{"compound": "PbSnCl4", "system": "freestanding sheet, uniaxial strain ε_xx = +2%, x ∥ shortest lattice vector", "method": "DFT-PBEsol", "VBM depth below vacuum [eV]": 6.62}
{"compound": "Tm2Cr4Ru13", "space_group": "R3m", "method": "DFT-PBE", "average volume per atom [Å³ per atom]": 15.1}
{"compound": "TiNbSi4", "space_group": "Amm2", "method": "MACE-MPA-0 (machine-learned potential)", "average volume per atom [Å³ per atom]": 14.6}
{"compound": "PbMg2Se3", "space_group": "P-3m1", "method": "DFT-PBE", "remark": "doubtful", "low-frequency dielectric constant": 36.8}
{"compound": "ordered Zr0.5Hf0.5C", "space_group": "R-3m", "method": "r²SCAN+SOC", "density of states within about 0.2 eV of the Fermi energy [states/eV per atom]": 0.126}
{"compound": "ScIn3O6", "space_group": "R3", "method": "DFT-PBEsol", "remark": "doubtful", "directionally averaged hole effective mass (harmonic mean) [m0]": 1.905}
{"compound": "ThPd2Si2", "space_group": "I4/mmm", "system": "+2.4% (001) biaxial strain", "method": "DFT-r2SCAN", "density of states within about 0.2 eV of the Fermi energy [states/eV per atom]": 0.405, "E_strained − E_unstrained [meV/atom]": 10.78, "avg. in-plane stress (+ = tension) [GPa]": 4.148}
{"compound": "Mg3PdNi8", "space_group": "P-4m2", "method": "EAM (force field)", "lowest optical-branch frequency at the BZ center (negative for an imaginary mode) [cm^-1]": 97.96}
{"compound": "perovskite YScO3", "system": "+1.5% (001) biaxial strain", "experiment": "YScO3 (phase not stated): band gap 5.8 eV (film, co-sputtered on Ge)", "method": "BLYP", "theoretical bandgap energy [eV]": 4.45}
{"compound": "ordered Mg0.5Zn0.5Se", "space_group": "Cm", "system": "-0.8% (100) biaxial strain", "method": "DFT-r2SCAN", "m_e* [m0]": 0.18}
{"compound": "Pb2P2S7", "space_group": "C2", "system": "-1% uniaxial strain along [001]", "method": "DFT-PBEsol", "remark": "doubtful", "m_e* [m0]": 1.00}
{"compound": "PbAl2TiO6", "space_group": "P4/mmm", "system": "at p = 5 GPa", "method": "mBJ", "directionally averaged hole effective mass (harmonic mean) [m0]": 0.429}
{"compound": "Hg2SnSe4", "space_group": "I-4", "method": "mBJ", "theoretical bandgap energy [eV]": 0.90}
{"compound": "α-GeTe", "system": "(0001) plane strained biaxially by -2.4%, remaining dimensions unchanged", "method": "DFT-PBEsol", "lowest optical-branch frequency at the BZ center (negative for an imaginary mode) [cm^-1]": 89.51}
{"compound": "ordered In0.75Ga0.25Se0.75S0.25", "space_group": "P3m1", "system": "+1.5% (0001) biaxial strain", "method": "PBE+D3(BJ)", "a-axis lattice constant [angstrom]": 3.988, "unit cell dimension c [angstrom]": 16.15, "density ρ [g/cm^3]": 5.099, "mean distance to the closest neighbouring atom [angstrom]": 2.600, "smallest first-neighbour distance of indium [angstrom]": 2.558, "distance from indium to the furthest atom in its first coordination sphere [angstrom]": 2.790}
{"compound": "LaSO", "space_group": "Cmce", "system": "+1.5% uniaxial strain along [100]", "method": "DFT-PBEsol", "lowest optical-branch frequency at the BZ center (negative for an imaginary mode) [cm^-1]": 40.93}
{"compound": "MgZnO2", "space_group": "Cm", "method": "SevenNet-l3i5 (machine-learned potential)", "K_0 [GPa]": 120}
{"compound": "ordered Cd0.75Zn0.25S", "space_group": "P3m1", "method": "DFT-PBE", "m_e* [m0]": 0.13}
{"compound": "Sr2AlTaO6", "space_group": "P4/mmm", "method": "DFT-PBE", "remark": "doubtful", "directionally averaged hole effective mass (harmonic mean) [m0]": 1.388}
{"compound": "HgMnTe2", "space_group": "P-4m2", "method": "DFT-HSE06", "remark": "not the ground state", "net spin moment [μ_B/atom]": 1.25}
{"compound": "ordered PbS0.4Se0.2Te0.4", "space_group": "I4mm", "method": "DFT-PBEsol", "remark": "doubtful: it includes the strain energy of another functional's geometry", "ΔE_f [eV per atom]": -0.41}
{"compound": "orthorhombic MoO3", "method": "rev-vdW-DF2", "distance from molybdenum to the furthest atom in its first coordination sphere [angstrom]": 1.947}
{"compound": "ZrPtSSe3", "space_group": "Pm", "method": "HSE06@PBE", "theoretical bandgap energy [eV]": 0.55}
{"compound": "ordered HfTe0.5Se0.5S", "system": "freestanding sheet, in-plane ε_xx = ε_yy = +1.5%", "method": "PET-MAD-S 1.6+D3(BJ) (machine-learned potential)", "E_strained − E_unstrained [meV/atom]": 4.194, "mean normal membrane stress (tension positive) [N/m]": 1.069}